Task: estimate the PBEsol (partly with r2SCAN force constants) + T-matrix result for the C vacancy in cubic diamond (carbon) (charge state +2) (remark: not checked against measurements; from a small supercell, whose images affect the defect strongly; a lower structure may have been missed; this charge state may not be the stable one).
Answer: lowest phonon scattering resonance frequency (sharp or broad) from phase-shift analysis 18 THz